Calculated properties

In2AlAsSb2 (space group P3m1), at 2 GPa; SevenNet-l3i5+D3(BJ) (machine-learned potential); lowest zone-center optical phonon frequency (negative if imaginary) 22.45 1/cm
Bi4O3Te3, ultrathin sheet; DFT (PBE); lowest zone-center optical phonon frequency (negative if imaginary) -109.3 1/cm